Calculated properties

Formula; Symmetry; Case; Theory; Remark; Result
amorphous In-Ga-Zn oxide (In:Ga:Zn = 3:1:1); -; "In atom (bonded to 6 O; 2.23 Å from the defect) at an O vacancy (charge +2; the missing O was bonded to 4 In; nearest metals In at 2.2 Å, In at 2.6 Å, In at 2.7 Å, In at 3.1 Å and In at 3.6 Å)"; HSE06 on r2SCAN geometries; "such values missed their lab check, which had only other elements; a learned potential made the glass"; quadrupole coupling C_Q of ¹¹⁵In 192 MHz
ZrO2 in the tetragonal P42/nmc phase with 12.5% aluminum and 6.25% tungsten substitution on the cation sublattice; -; 0 GPa, Zr26Al4W2O64 quasirandom supercell, single configuration; DFT (LDA); "the same calculation in r2SCAN+rVV10 missed its lab check; the tetragonal cell is distorted, and is tetragonal only on average"; energy relative to the monoclinic phase -7.8 meV per formula unit
amorphous gallium zinc oxide with an atomic Ga:Zn ratio of 5:1; -; "Zn atom (bonded to 5 O and 1 H; to 6 O without the defect; 2.17 Å from the defect) at interstitial H (charge -1; as H on metal; nearest metals Ga at 1.5 Å, Zn at 2.2 Å, Ga at 2.7 Å, Ga at 3.0 Å and Ga at 3.3 Å)"; LAK on r2SCAN geometries; "such values missed their lab check; a learned potential made the glass; usually not the lowest form at this charge; includes a lasting rearrangement of the glass; the sign means little, as η is near 1"; quadrupole coupling C_Q of ⁶⁷Zn -13.5 MHz
tetragonal BaTiO3; P4mm; interstitial Pt; r2SCAN with HSE06 band edges; "the perfect host is probably unstable at 0 K; a lower state may be missing; a charge may not be stable"; "zero phonon line (electron capture at charge +3) 2.67 eV; relaxation energy (electron capture at charge +3) 0.89 eV; mean phonon energy (electron capture at charge +3) 73 meV; lower bound on the Huang Rhys factor (electron capture at charge +3) 12.2; classical barrier to nonradiative capture (electron capture at charge +3) 0.88 eV; emission width at 300 K (electron capture at charge +3) 0.64 eV"
clean Cu2O(111); -; "C atom (in C2H5Zn; bonded to 2 H, C and Zn) of reacted ZnEt2 (split into C2H5Zn (on Cu and O) and C2H5O (with O from the slab, with no bond to the surface)), 0.81 nm⁻² coverage"; HSE06 ΔSCF on r2SCAN+rVV10 geometries; "its lab check passed, but had no case like this; another termination may be more stable; the surface is metastable, as it has a lower form; includes a rearrangement of the slab; other products may be lower"; core-level C 1s binding energy (from the vacuum level of the adsorbate-free surface, calibrated to one measured line) 289.35 eV
amorphous indium zinc oxide with an atomic In:Zn ratio of 1:3; -; "O atom (neighbours Zn at 1.99 Å (which has 4 O), Zn at 2.00 Å (4 O), Zn at 2.06 Å (4 O), In at 2.20 Å (4 O); 2.74 Å from the defect) at an O vacancy (charge +2; the missing O was bonded to 1 In and 3 Zn; nearest metals Zn at 2.3 Å, Zn at 2.3 Å, Zn at 2.5 Å, In at 2.5 Å and Zn at 3.1 Å)"; DFT-r2SCAN; "such values missed their lab check; a learned potential made the glass; includes a lasting rearrangement of the glass"; "quadrupole coupling C_Q of ¹⁷O 4.05 MHz; field-gradient asymmetry η 0.43"
a single Pb adatom on monolayer MoSe2; -; -; transition-state theory on rev-vdW-DF2; "the same calculation in r2SCAN+rVV10 missed its lab check on barriers; the prefactor is assumed, and may be tenfold off; only a scale, as the barrier is under 3 kT"; "rate per path of hopping in the easiest direction (250 °C) 6.7e+11 s⁻¹; rate per path of hopping in the easiest direction (400 °C) 1.6e+12 s⁻¹"
trimethylsilylated α-cristobalite SiO2(101) (2.4 OSiMe3/nm², 2.4 OH/nm²); -; "N atom (in a molecule with no bond to the surface; bonded to 2 C and Sn; accepting an H bond from O) of intact adsorbed Sn(NMe2)4, 0.61 nm⁻² coverage"; r2SCAN+rVV10; "one of several forms of this termination; at best metastable, as a reacted form is lower"; "bond length N-C 1.47 Å; bond length N-Sn 2.08 Å; hydrogen-bond length from H to its acceptor (accepted from O) 1.73 Å; height above the adsorbate-free surface's top heavy atom -1.1 Å"
amorphous gallium zinc oxide with an atomic Ga:Zn ratio of 1:5; -; "Zn atom (bonded to 4 O; 3.26 Å from the defect) at an O vacancy holding two H (charge 0; as two H on metals; the missing O was bonded to 4 Zn; nearest metals Zn at 1.6 Å, Zn at 2.1 Å, Zn at 2.1 Å, Zn at 2.7 Å and Zn at 3.5 Å)"; DFT-r2SCAN; "not checked against measurements; a learned potential made the glass; includes a lasting rearrangement of the glass; with the core hole its sign may differ"; "initial-state Zn 1s binding-energy shift (relative to its element's mean in the defect-free film) -0.13 eV; initial-state Zn 1s binding-energy shift (relative to the same atom without the defect) 0.07 eV"
2H-WSe2; -; W vacancy next to an O-on-Se substitution (V_W–O_Se), 2H polytype, at the measured lattice, charge -2, C1 but nearly Cs symmetry, local vibrational mode: the 3rd highest of 3; RPBE; "the ground state's spin is unsure; may lie within the host's longitudinal optical band"; harmonic wavenumber (72-site cell, one k-point) 307 cm-1
hydroxylated α-Al2O3(0001), with 15.3 bridging OH per nm²; -; "band of the bend of OH bonded to two Al and Zn (mixed with the bend of OH bonded to two Al; the highest in wavenumber of 3 such; one mode per cell) at the reacting site after the step O-SiMe3* + ZnEt2 → O-ZnEt* + SiMe3Et (earlier: SiMe3(NMe2) binds at O-H and loses NMe2 as HNMe2), 1.4 nm² cell"; DFT-PBEsol; "not checked against measurements; another conformer than in r2SCAN+rVV10; the product may have lower forms"; infrared intensity (per cell, field normal to the surface) 0.6 km/mol
transition state of the gas-phase protolysis InCp + HCl → InCl + CpH; -; on the singlet surface; ωB97X-D3(BJ); -; "magnitude of the imaginary frequency 281 cm-1; total Hirshfeld charge on the first reactant's atoms 0.06 e"
NH2NH adsorbed on Ir(100); -; -; optB88-vdW//rev-vdW-DF2; the same calculation in rev-vdW-DF2 missed its lab check; formation energy (against NH3(g) and H2(g)) 0.22 eV
the reactant complex of the gas-phase protolysis PtH2F4 + H2 → PtH3F3 + HF; -; singlet; PW6B95-D3(BJ)//ωB97X-D3(BJ); "not checked against measurements; strong spin-orbit coupling is left out"; enthalpy at 298 K relative to the separated reactants -80.5 kJ/mol
rhombohedral InSe; -; interstitial Li atom (Li_i), best-case growth conditions for incorporation, μ_Li = -1.49 eV with the elemental standard state as zero; r2SCAN+rVV10 with HSE06 band edges + a hydrogenic model with r2SCAN's band mass; "a lower state may be missing; not checked against measurements"; formation energy with Fermi level at valence band top (charge 0) 0.65 eV
extra Ni in BPSG doped at 3 B and 2 P per 14 Si; -; q = +1, mean over supercells; HSE06 on r2SCAN geometries; "not checked against measurements; the glass is a bond-switching model"; barrier to migrate 10 Å from its lowest site 1.80 eV
BN; F-43m; Mn on B's site, net spin 3 μB at charge +1 and 4 μB at charge 0, in a metastable form at charge +1; HISS; such values missed their lab check; "emission width at 0 K (electron capture at charge +1) 0.57 eV; emission width at 0 K (hole capture at charge 0) 0.53 eV"
arsenic dangling bond with three Ga neighbours plus an added H atom, near the interface of a HfO2 on GaAs(110) stack; -; lower GaAs (110) face against HfO2, interface 2, 1.1 Å into GaAs; DFT-HSE06; "one site in one model; a lower structure may be missing; not checked against measurements"; "binding energy (positive if bound) relative to interstitial H 6.4 Å into the GaAs (Fermi level at the VBM of GaAs) 1.56 eV; binding energy (positive if bound) relative to interstitial H 6.4 Å into the GaAs (Fermi level at mid-gap of GaAs) 1.68 eV; binding energy (positive if bound) relative to interstitial H 6.4 Å into the GaAs (Fermi level at the CBM of GaAs) 0.68 eV"
CH3CH(CH3)N on Co/Si-terminated CoSi2(110); -; -; RPBE//rev-vdW-DF2; the same calculation in rev-vdW-DF2 missed its lab check; formation energy (against CH4(g), NH3(g) and H2(g)) 2.33 eV
clean hexagonal La2O3(0001); -; "F atom (bonded to 3 La of the surface; F-surface La 2.45 to 2.60 Å; one of 2 alike) of reacted NF3 (split into NO (with O from the slab, on La and O) and 3 × F (on La)), 0.83 nm⁻² coverage"; r2SCAN+rVV10; other products may be lower; height above the adsorbate-free surface's top heavy atom 0.8 Å
CoCp(CO)2 adsorbed on bare rutile TiO2(110); -; not dissociated, surface concentration 0.87E14 cm-2; rev-vdW-DF2//r2SCAN+rVV10; "not checked against measurements; depends on the slab's thickness"; adsorption energy (negative if bound) -0.88 eV
Si diffusion along the Σ13 (510)[001] symmetric tilt grain boundary in fcc Al; -; -; DFT-PBEsol; "the same calculation in r2SCAN missed its lab check; may depend on the cell's width"; migration barrier of the Si interstitial or interstitialcy (along [001]) 0.17 eV
tungsten replacing one silicon atom in the outermost layer of the (0001) surface of Ti5Si3 terminated by silicon and titanium; -; -; rev-vdW-DF2; "this method missed its lab check on pure metals; reference state: run without spin, though it may be magnetic"; segregation energy (from the like site 5.1 Å deep, negative if this site is favored) -0.16 eV
clean TiN(100); -; "O atom (in OH; bonded to H, and to Ti of the surface) of the adsorbed product of the step H2O → OH* + H* (H2O dissociates at a bond to H), 0.86 nm⁻² coverage"; PBEsol ΔSCF on r2SCAN+rVV10 geometries; "not checked against measurements; the product may have lower forms"; core-level O 1s binding-energy shift (relative to O bonded to 2 H in gaseous H2O, after adding the adsorbate-free surface's work function) -6.34 eV
Mn_3/m-HfO2(-111) with 2.3 terminal OH/nm² and 2.3 bridging OH/nm²; -; lowest-energy isomer identified, without surface reaction; rev-vdW-DF2; "the same calculation in r2SCAN+rVV10 missed its lab check; may include a change of the surface itself"; energy to detach one atom as an isolated adatom 0.86 eV
amorphous InGaZnO_x (In/Ga/Zn molar ratio 10/1/1); -; O atom (bonded to 3 In at 2.11 to 2.26 Å), quenched sample no. 6, free of defects; LAK on r2SCAN geometries; "such values missed their lab check; a learned potential made the glass; the sign means little, as η is near 1"; quadrupole coupling C_Q of ¹⁷O -1.98 MHz
ZrN; Fm-3m; Rh-on-N substitution (Rh_N), chemical potentials bounded by the elemental phases or spontaneous vacancy formation, competing compounds not considered; DFT-r2SCAN; not checked against measurements; "solution energy (Zr-rich, Rh from bulk Rh) 2.33 eV; solution energy (N-rich, Rh from bulk Rh) 4.54 eV"
elementary step Co(CO)3(NO)* + O* → Co(CO)2(NO)* + CO2* on Co(0001); -; -; RPBE//rev-vdW-DF2; "this method puts whole depositions too far uphill; a ligand is bound by another atom than usual"; reaction energy (each species adsorbed separately) 0.36 eV
adsorbed SiH2Cl2 on NiSi(111) (mixed Ni/Si termination, CH2CHCH2 precoverage 1.7 nm⁻²); -; slab cell with a surface area of 1.16 nm²; rev-vdW-DF2; -; "Cl-Si bond length within the adsorbate 2.06 Å; Si-H bond length within the adsorbate 1.48 Å"
trivalent Si center back-bonded to two Si atoms and one O atom near the interface of Si(001)/SiO2/Al2O3; -; 0.5 Å into the Si from interface 1, the upper (001) face of Si against SiO2, total charge 0, reaction: Si• + H2 → Si-H + H; DFT-HSE06; "one path at one site in one model; the released atom ends up bonded, not free; this method missed its lab check"; "forward barrier 0.86 eV; reverse barrier 0.79 eV; reaction energy (final less initial state) 0.07 eV"
bixbyite Y2O3(111) with 4.6 O nm⁻² substituted by S, starting from the clean surface; -; 1.94 nm² slab cell; HSE06//r2SCAN+rVV10; a rebuilt layer, which a real surface needn't reach; shift of the vacuum level from the unmodified surface (against the potential deep in the slab) 1.94 eV
bilayer of H-WSTe (S-W-Te from the bottom) on H-WSTe (Te-W-S from the bottom) in AbA BaB stacking; -; stacking order: bottom → top, anions: uppercase; r2SCAN+rVV10; not checked against measurements; "valence band maximum relative to the vacuum above (at Γ) -3.809 eV; share of the valence band maximum on layer 1 from the bottom 50 %; share of the valence band maximum on layer 2 from the bottom 50 %; conduction band minimum relative to the vacuum above (at 0.56 of the way from Γ to K) -3.133 eV; share of the conduction band minimum on layer 1 from the bottom 50 %; share of the conduction band minimum on layer 2 from the bottom 50 %"